DFT results

rev-vdW-DF2 gives Co(tmeda)Cl2 adsorbed on Co/Si-terminated CoSi2(110) (tmeda: tetramethylethylenediamine) (remark: this method missed its lab check; some starts fell apart, so it may be short-lived) an adsorption energy, with more negative values meaning stronger binding of -2.45 eV and a reaction energy of formation from solid cobalt and the gases CH4, NH3, HCl and H2 of 2.70 eV. r2SCAN+rVV10 gives SiH2I2 on clean Cu(100) (undissociated, 0.99 molecules/nm²) (remark: this method missed its lab check; at best metastable, as a reacted form is lower in r2SCAN+rVV10) an Ead (negative values indicate attraction to the surface) of -1.52 eV. ωB97M-V//r2SCAN+rVV10 gives AlMe2(OiPr) adsorbed on bare hexagonal La2O3(0001) (undissociated, 0.83 molecules/nm²) (remark: not checked against measurements; counts from the monomer, though the vapour can be largely dimers) an Ead (negative values indicate attraction to the surface) of -3.16 eV. HSE06-D3//r2SCAN+rVV10 predicts that SiH3(NMe2) adsorbed on fluorinated monoclinic ZrO2(001), with 7.5 bridging F per nm² (coverage 0.93 per nm², intact) (remark: not checked against measurements) has an Ead (negative values indicate attraction to the surface) of -1.30 eV. rev-vdW-DF2//r2SCAN+rVV10 predicts that InMe3 adsorbed on bare Si(111), with adatoms and rest atoms (2×2) (undissociated, 0.65 molecules/nm²) (remark: the same calculation in r2SCAN+rVV10 missed its lab check; at best metastable, as a reacted form is lower in r2SCAN+rVV10) has an Ead (negative values indicate attraction to the surface) of -0.98 eV. rev-vdW-DF2 predicts that RuOF4 adsorbed on Ru(0001) precovered with 11.8 Si per nm² (1.02 nm² cell) (remark: this method missed its lab check on clean surfaces; the surface itself rearranges; an adsorbed state may be short-lived; it may split as it lands; the layer has a lower arrangement that the search missed) has an adsorption energy, with more negative values meaning stronger binding of -6.94 eV and a change in adsorbate binding energy from the clean surface (positive = weakened, negative = strengthened) of -2.34 eV. vdW-DF2 predicts that RuO4 adsorbed on bare Pd(111) (coverage 0.95 per nm², intact) (remark: the same calculation in r2SCAN+rVV10 missed its lab check) has an Ead (negative values indicate attraction to the surface) of -1.78 eV. RPBE//rev-vdW-DF2 predicts that CH3NCH2 on the Co/Si-terminated CoSi(100) surface at an initial Si adatom coverage of 12.8 nm⁻² (supercell area of 1.17 nm²) (remark: the same calculation in rev-vdW-DF2 missed its lab check on clean surfaces) has an adsorption energy, with more negative values meaning stronger binding of -1.07 eV and a change in adsorbate binding energy from the clean surface (positive = weakened, negative = strengthened) of -0.17 eV.